Computed values

- Rb2RhCo2S4 (Fmmm), (110) surface, 9.8 Å film: HSE06 hybrid DFT ionization potential 4.15 eV
- AgCuF3 (Pnma, #62), (001) surface plane, 11.0 Å thick film: r2SCAN meta-GGA (remark: doubtful) ionization potential 6.53 eV
- F4O2Rb2Te (I4/m, #87), (101) surface plane, 15.3 Å thick film: DFT (PBEsol) ionization potential 6.45 eV
- K2MgH4 (I4/mmm), (001) surface, 13.4 Å film: PBEsol+D3(BJ) ionization potential 3.51 eV
- ordered NaBr0.2I0.8 (I4/mmm, #139), (001) surface plane, 15.8 Å thick film: HSE06 hybrid DFT ionization potential 6.68 eV
- AlSb (aluminum antimonide) (P42/mnm, #136), (100) surface plane, 11.2 Å thick film: optPBE-vdW ionization potential 5.14 eV [experiment: AlSb (phase not stated): ionisation energy = 5.22 eV (photothreshold)]
- CsSe2TeTl (C2/m, #12), (010) surface plane, 10.7 Å thick film: DFT (PBEsol) ionization potential 3.83 eV
- CdPb3SeTe3 (Amm2, #38), (010) surface plane, 17.6 Å thick film: HSE06 hybrid DFT ionization potential 4.83 eV